With DFT-PBEsol, we obtain for ScHfInN (space group P$\bar{6}$m2) an electron-phonon resistivity ρ$_e$-ph at 300 K in the lowest-resistivity direction (SOC included) of 8.65 uOhm cm, an anisotropy of the resistivity tensor (largest/smallest eigenvalue) with spin-orbit effects of 12.78, a Ziman resistivity ρ$_e$-ph at T = 77 K with spin-orbit coupling (SOC) of 1.63 uOhm cm, a phonon-limited temperature coefficient of resistivity α (300 K, SOC included) of 0.401 % per K, a Drude relaxation time at 300 K with spin-orbit coupling of 26.2 fs and a Drude plasma frequency ω$_p$ from PBEsol with SOC of 3.87 eV.
With DFT-PBEsol, we obtain for D022 TaNi$_3$ an electron-phonon resistivity ρ$_e$-ph at 300 K in the lowest-resistivity direction (SOC included) of 8.73 uOhm cm, an anisotropy of the resistivity tensor (largest/smallest eigenvalue) with spin-orbit effects of 1.47, a Ziman resistivity ρ$_e$-ph at T = 77 K with spin-orbit coupling (SOC) of 1.24 uOhm cm, a phonon-limited temperature coefficient of resistivity α (300 K, SOC included) of 0.374 % per K, a Drude relaxation time at 300 K with spin-orbit coupling of 27.7 fs and a Drude plasma frequency ω$_p$ from PBEsol with SOC of 4.25 eV.
Calculations on ScHfN$_2$ (space group P4/mmm) with DFT-PBEsol yield an electron-phonon resistivity ρ$_e$-ph at 300 K in the lowest-resistivity direction (SOC included) of 8.82 uOhm cm, an anisotropy of the resistivity tensor (largest/smallest eigenvalue) with spin-orbit effects of 1.07, a Ziman resistivity ρ$_e$-ph at T = 77 K with spin-orbit coupling (SOC) of 0.66 uOhm cm, a phonon-limited temperature coefficient of resistivity α (300 K, SOC included) of 0.480 % per K, a Drude relaxation time at 300 K with spin-orbit coupling of 11.4 fs and a Drude plasma frequency ω$_p$ from PBEsol with SOC of 6.83 eV.
Calculations on Li$_5$Pd$_4$Pt (space group P$\bar{6}$m2) with DFT-PBEsol yield an electron-phonon resistivity ρ$_e$-ph at 300 K in the lowest-resistivity direction (SOC included) of 3.02 uOhm cm, an anisotropy of the resistivity tensor (largest/smallest eigenvalue) with spin-orbit effects of 4.13, a Ziman resistivity ρ$_e$-ph at T = 77 K with spin-orbit coupling (SOC) of 0.62 uOhm cm, a phonon-limited temperature coefficient of resistivity α (300 K, SOC included) of 0.369 % per K, a Drude relaxation time at 300 K with spin-orbit coupling of 31.7 fs and a Drude plasma frequency ω$_p$ from PBEsol with SOC of 6.17 eV.
With DFT-PBEsol, we obtain for NbMo2 (space group I4/mmm) an electron-phonon resistivity ρ$_e$-ph at 300 K in the lowest-resistivity direction (SOC included) of 4.44 uOhm cm, an anisotropy of the resistivity tensor (largest/smallest eigenvalue) with spin-orbit effects of 1.22, a Ziman resistivity ρ$_e$-ph at T = 77 K with spin-orbit coupling (SOC) of 0.49 uOhm cm, a phonon-limited temperature coefficient of resistivity α (300 K, SOC included) of 0.384 % per K, a Drude relaxation time at 300 K with spin-orbit coupling of 18.7 fs and a Drude plasma frequency ω$_p$ from PBEsol with SOC of 7.45 eV.
With DFT-PBEsol, we obtain for Sc$_2$TcCu (space group Fm$\bar{3}$m) an electron-phonon resistivity ρ$_e$-ph at 300 K in the lowest-resistivity direction (SOC included) of 12.66 uOhm cm, an anisotropy of the resistivity tensor (largest/smallest eigenvalue) with spin-orbit effects of 1.00, a Ziman resistivity ρ$_e$-ph at T = 77 K with spin-orbit coupling (SOC) of 1.74 uOhm cm, a phonon-limited temperature coefficient of resistivity α (300 K, SOC included) of 0.370 % per K, a Drude relaxation time at 300 K with spin-orbit coupling of 20.6 fs and a Drude plasma frequency ω$_p$ from PBEsol with SOC of 4.33 eV.
With DFT-PBEsol, we obtain for Pd2AuCd (space group P4/mmm) an electron-phonon resistivity ρ$_e$-ph at 300 K in the lowest-resistivity direction (SOC included) of 2.42 uOhm cm, an anisotropy of the resistivity tensor (largest/smallest eigenvalue) with spin-orbit effects of 1.54, a Ziman resistivity ρ$_e$-ph at T = 77 K with spin-orbit coupling (SOC) of 0.60 uOhm cm, a phonon-limited temperature coefficient of resistivity α (300 K, SOC included) of 0.349 % per K, a Drude relaxation time at 300 K with spin-orbit coupling of 43.5 fs and a Drude plasma frequency ω$_p$ from PBEsol with SOC of 5.97 eV.
Calculations on BaZnSnAs (space group I4/mmm) with DFT-PBEsol yield an electron-phonon resistivity ρ$_e$-ph at 300 K in the lowest-resistivity direction (SOC included) of 24.40 uOhm cm, an anisotropy of the resistivity tensor (largest/smallest eigenvalue) with spin-orbit effects of 32.64, a Ziman resistivity ρ$_e$-ph at T = 77 K with spin-orbit coupling (SOC) of 8.01 uOhm cm, a phonon-limited temperature coefficient of resistivity α (300 K, SOC included) of 0.341 % per K, a Drude relaxation time at 300 K with spin-orbit coupling of 6.7 fs and a Drude plasma frequency ω$_p$ from PBEsol with SOC of 4.50 eV.
With DFT-PBEsol, we obtain for Rh$_3$Sn$_2$Bi (space group P$\bar{6}$2m) an electron-phonon resistivity ρ$_e$-ph at 300 K in the lowest-resistivity direction (SOC included) of 7.78 uOhm cm, an anisotropy of the resistivity tensor (largest/smallest eigenvalue) with spin-orbit effects of 7.88, a Ziman resistivity ρ$_e$-ph at T = 77 K with spin-orbit coupling (SOC) of 3.42 uOhm cm, a phonon-limited temperature coefficient of resistivity α (300 K, SOC included) of 0.352 % per K, a Drude relaxation time at 300 K with spin-orbit coupling of 19.0 fs and a Drude plasma frequency ω$_p$ from PBEsol with SOC of 3.72 eV.